First-principles data

tetragonal GdMgSn (I4/mmm, #139) / DFT-r2SCAN / D_calc 6.38 g/cm3 / energy relative to competing phases -57 meV atom⁻¹ / cohesive energy (E_coh) 3.65 eV atom⁻¹ / D(E_F) 0.33 per eV per atom
orthorhombic HfZr₅Si₄ (Amm2, #38) / DFT-r2SCAN / D_calc 6.68 g/cm3 / cohesive energy (E_coh) 6.26 eV atom⁻¹ / D(E_F) 0.74 per eV per atom